amorphous In-Ga-Zn oxide (In:Ga:Zn = 5:1:6), O atom (bonded to 2 In and 2 Zn; 3.48 Å from the defect) at an O vacancy (charge +2; the missing O was bonded to 1 In, 1 Ga and 2 Zn; nearest metals In at 2.2 Å, Zn at 2.6 Å, Zn at 2.8 Å, Ga at 2.9 Å and Zn at 3.0 Å) by DFT (r2SCAN) (remark: not checked against measurements; a learned potential made the glass; the structure isn't a minimum in HSE06; without the cell's charged background, about 0.2 eV higher per unit of positive charge; with the core hole its sign may differ) => O 1s BE shift (initial state only) vs. mean O BE of the defect-free film -0.01 eV, initial-state O 1s core-level shift (CLS) from the same atom's binding energy in the pristine structure 0.04 eV
Bi/Ag(111) (single adatom) by RPBE (remark: the same calculation in r2SCAN+rVV10 missed its lab check on metal adatoms) => adsorption energy relative to the free atom (negative = bound) -1.865 eV
first intermediate in the aqueous cleavage of the Si-C bond of Si(CH2SiH3)2F-CH2SiH3 (a cluster model of SiC or SiCO) by water, 3 further explicit waters, in pure water, associative path; at this point: adduct by B3LYP-D4/C-PCM => Si–C_LG distance (LG: leaving group) 1.947 Å, silicon–oxygen distance in the new bond 1.839 Å, angle between the newly formed bond and the leaving-group bond 88 °
the gas-phase oxidative addition W(CO)5 + CH3OH → WH(CH3O)(CO)5 by transition-state theory with Eckart tunneling on r²SCAN-D4//ωB97X-D3(BJ) (remark: the same calculation in ωB97M-V missed its lab check on rates; may be far slower at low pressure) => log10 rate constant (cm3 molecule-1 s-1, 100 °C, high-P limit) -22.7, log10 rate constant (cm3 molecule-1 s-1, 200 °C, high-P limit) -20.9, log10 rate constant (cm3 molecule-1 s-1, 300 °C, high-P limit) -19.6, log10 rate constant (cm3 molecule-1 s-1, 400 °C, high-P limit) -18.7
solid Zr(C8H8F3)2Cl2 (C8H8F3 has SMILES FC(F)(F)CC[c-]1cccc1), molecular solid crystallizing in C2/c, primitive cell containing 2 formula units by rev-vdW-DF2 => average zirconium–chlorine bond length 2.456 Å, average zirconium–carbon bond length 2.520 Å, minimum intermolecular Cl–H distance 2.59 Å, minimum intermolecular F–H distance 2.48 Å, minimum intermolecular C–H distance 2.92 Å, minimum intermolecular Zr–F distance 4.03 Å
Ir3 Zr5 (P63/mcm), r2SCAN-relaxed structure by HSE06 + Boltzmann transport with a constant relaxation time (remark: the same calculation in r2SCAN missed its lab check on Hall coefficients for a constant mean free path; so anisotropic that a polycrystal's value can lie far from the mean) => ordinary RH at 295 K (H ∥ a, low-field limit, negative if electron-like) 0.660 ×10⁻¹⁰ m³/C, initial slope dρ_H/dB of the ordinary Hall resistivity at 295 K for B ∥ c (negative if electron-like) -28.0 ×10⁻¹⁰ m³/C, direction-averaged initial slope dρ_H/dB of the ordinary Hall resistivity at 295 K (negative if electron-like) -8.88 ×10⁻¹⁰ m³/C
interstitial F in a stack of amorphous HfO2 and amorphous SiO2 between TiN(001) electrodes with 1.7 more O per nm², 1.8 Å from the electrode's outer plane at interface 1 (with the amorphous HfO2), 8.6×10¹³ per cm² by DFT (PBEsol) (remark: one site in one model; includes a wider rearrangement of the stack; not checked against measurements) => formation energy with the electron reservoir at the electrode Fermi level and F2 molecules as the atomic reservoir -3.08 eV
Si0.5Ge0.5(100)-(2×1):H (one H per dimer atom), etch step H2O2(g) → H2O (near the surface, with no covalent bond to it) + O (on the site's neighbour Si and a further Ge), with the surface's Si-Ge parted (the first reaction of H2O2 near the Si-Si back bond of (*Ge)(*GeH)(*Si)SiH), at a site with one Si that starts bonded to Si at 2.36, Si at 2.36, Si at 2.39 and Ge at 2.41 Å, 1.22 nm² cell by transition-state theory on HSE06-D3(BJ)//r²SCAN+rVV10 (remark: r2SCAN+rVV10 missed its lab check on barriers; another bond may react more easily; one random arrangement of the alloy) => log₁₀[r(1 Torr, 25 °C)/s⁻¹] for reaction from the gas phase (r per free site) -11.6, log₁₀[r(1 Torr, 250 °C)/s⁻¹] for reaction from the gas phase (r per free site) -5.4, log₁₀[r(1 Torr, 600 °C)/s⁻¹] for reaction from the gas phase (r per free site) -1.8, log₁₀ of the surface reaction rate constant k (s⁻¹) from the adsorbed state at 25 °C -5.5, log₁₀ of the surface reaction rate constant k (s⁻¹) from the adsorbed state at 250 °C 2.2, log₁₀ of the surface reaction rate constant k (s⁻¹) from the adsorbed state at 600 °C 6.4
bare cobalt(0001), reaction Ru(tmm)(CO)3 → Ru(tmm)(CO)2* + CO* (Ru(tmm)(CO)3 = tricarbonyl(trimethylenemethane)ruthenium), cell footprint 0.84 nm² by optB88-vdW//r²SCAN+rVV10 (remark: r2SCAN+rVV10 missed its lab check on barriers) => TS energy relative to separated reactants -2.22 eV
gas-phase ion-pair formation e⁻ + Mo(PhEt) → Mo⁻ + PhEt⁺ + e⁻, PhEt: ethylbenzene by PBE0-D3(BJ)//ωB97X-D3(BJ) (remark: not checked against measurements) => reaction threshold energy from thermochemistry at 0 K 9.15 eV
HZO (Pc), defect pair of an Al dopant on a Zr site and a H interstitial defect, polar orthorhombic, layer-by-layer Hf/Zr ordering on (001), defect charge 0 by DFT (r2SCAN) (remark: such values missed their lab check) => initial-state O 1s core-level binding energy shift relative to the pristine crystal for an atom 1.1 Å from the defect center 1.07 eV, initial-state O 1s core-level binding energy shift relative to the pristine crystal for an atom 2.0 Å from the defect center -0.32 eV, initial-state O 1s core-level binding energy shift relative to the pristine crystal for an atom 2.2 Å from the defect center -0.46 eV, initial-state O 1s core-level binding energy shift relative to the pristine crystal for an atom 2.3 Å from the defect center -0.37 eV, initial-state O 1s core-level binding energy shift relative to the pristine crystal for an atom 2.4 Å from the defect center -0.22 eV, initial-state O 1s core-level binding energy shift relative to the pristine crystal for an atom 2.5 Å from the defect center -0.19 eV
AlN(10-10) with one NH2 adsorbed at each top-layer Al site and one H at each top-layer N site, surface N atom (bonded to 2 H and Al, and to Hf of the adsorbate; donating an H bond to N; 0.1 Å above the adsorbate-free surface's top heavy atom) beside the adsorbed product of the step N-H* + Hf(NEtMe)4 → N-Hf(NEtMe)3* + HNEtMe, coverage 1.08 × 10¹⁴ cm⁻² by r²SCAN on r²SCAN+rVV10 geometries (remark: the product may have lower forms) => ground-state QTAIM charge of N -1.59 e, final-state partial charge on N from Bader analysis, including the charge of the core hole -1.44 e
4H-silicon carbide, Ta interstitial defect, total magnetization (μB): 0 for q = +3, 1 for q = +2 by HSE06 + one-dimensional multiphonon theory (remark: from an extrapolated curve; other routes probably dominate; such values missed their lab check badly, and real capture can be far faster) => σn (direct multiphonon, 300 K, q = +3) 1.2e-22 cm², σn (direct multiphonon, 150 K, q = +3) 3e-23 cm², σn (direct multiphonon, 450 K, q = +3) 7.1e-22 cm², direct multiphonon electron capture coefficient at 300 K for the defect in charge state +3 2.3e-15 cm³/s, thermal activation energy of σn near 300 K, electron capture at q = +3 0.09 eV
amorphous Al2O3 film on amorphous InGaZn4O7, O atom (bonded to 1 Al at 1.88 Å, 1 Ga at 1.90 Å and 2 Zn at 2.01 to 2.06 Å; 0.2 Å into the amorphous Al2O3 from the interface) in a stack by hybrid DFT (HSE06) (remark: one small model of the interface) => IAO-derived net atomic charge q(O) in the ground state -1.01 e
product complex for the gas-phase ligand-exchange reaction ScBr3 + AlCl3 → ScBr2Cl + AlBrCl2, singlet spin state by ωB97X-D3(BJ) => Al-Br internuclear distance for the bond formed in going from reactants to products 2.23 Å, bond order (Mayer) of the Al–Br bond formed on going from reactants to products 1.26
a shorted capacitor of tetragonal (P4mm) PbTiO3 (001) between Pt(001) electrodes, 17 cation planes thick, ending in TiO2, at -1% biaxial strain, fcc Pt strained to fit the film, abrupt single-domain model, planes counted from the interface that the polarization points away from by r²SCAN+rVV10 (remark: not checked against measurements) => layer-averaged cation Bader charge (cation layer 13) 2.28 e, layer-averaged cation Bader charge (cation layer 14) 1.43 e, layer-averaged cation Bader charge (cation layer 15) 2.28 e, layer-averaged cation Bader charge (cation layer 16) 1.44 e, layer-averaged cation Bader charge (cation layer 17) 2.12 e
AlH3Cl(ads) → AlH3(ads) + Cl(ads) on the Cu(111) surface by rev-vdW-DF2 (remark: this method puts whole depositions too far uphill) => energy of reaction with all species adsorbed separately 0.42 eV
BF3 adsorbed on bare monoclinic ZrO2(-111), coverage 0.75 per nm², intact by r²SCAN+rVV10 => length of the shortest adsorbate-to-surface F-Zr bond 2.26 Å, length of the shortest adsorbate-to-surface B-O bond 1.41 Å, maximum change in B–F bond length upon adsorption 0.186 Å
H diffusion along the Rh(111)/Ti-terminated TiN(111) coincidence interface, 16:13 supercell match, relative rotation 13.9°, with the strain (-0.4% and -0.4%) applied to TiN by RPBE (remark: the same calculation in r2SCAN missed its lab check; an idealized interface) => total activation energy for diffusion along [-101] 0.47 eV, total activation energy for diffusion along [1-21] 0.47 eV, activation energy in the easiest direction minus the bulk value 0.09 eV, segregation-corrected activation energy difference, Qgb + E_seg − Q_bulk (easiest direction) -0.19 eV
Al(C2H5)3* + ScI3* → Al(C2H5)3I* + ScI2* step on the (111) surface of Al3Sc with mixed Al/Sc termination by rev-vdW-DF2 (remark: this method missed its lab check) => transition-state energy relative to the separately adsorbed reactants 1.32 eV
polar orthorhombic (Pca21) Hf0.5Zr0.5O2 with In on 12.5% of the cation sites and compensating vacancies on 3.12% of the O sites, stress-free, one quasi-random Hf14Zr14In4O62 cell by r²SCAN+rVV10 (remark: not checked against measurements) => average high-frequency dielectric constant ε∞ 4.80
reaction cyclo[C(CH2CH3)(Si)CHCHCHCH]* → (EtCp)* + Si* on Si-terminated IrSi(011) (axes b < a < c) by rev-vdW-DF2 (remark: not checked against measurements) => energy of reaction with all species adsorbed separately -0.11 eV
OH⁻ + CH2 fragmentation channel of gas-phase CH2OH⁻, parent molecule: hydroxymethyl radical by ωB97M-V//ωB97X-D3(BJ) (remark: not checked against measurements; the ion is at best metastable) => ΔE of dissociation at 0 K 2.64 eV
rocksalt-structured AlN with substitutional In at a cation fraction of 50%, stress-free, Al24In24N48 SQS supercell, one configuration by HSE06 on r²SCAN+rVV10 geometries (remark: not checked against measurements) => VBM position with the wurtzite VBM as zero, anion-aligned 0.49 eV, conduction band minimum relative to that of the wurtzite phase, anion-aligned 0.80 eV